DFT results

At the DFT (PBEsol) level, randomly placed Ru atoms on Zr sites in ZrN [Fm-3m] (2.9 per 100 lattice sites, or 6% of the Zr sites) shows a minimum Ru–Ru nearest-neighbor distance of 2.63 angstrom, a minimum interatomic distance r_min for Ru-Zr pairs of 2.65 angstrom, a minimum interatomic distance r_min for Ru-N pairs of 1.95 angstrom, a minimum Zr–Zr nearest-neighbor distance of 3.09 angstrom, a minimum interatomic distance r_min for Zr-N pairs of 2.07 angstrom and a minimum N–N nearest-neighbor distance of 2.95 angstrom.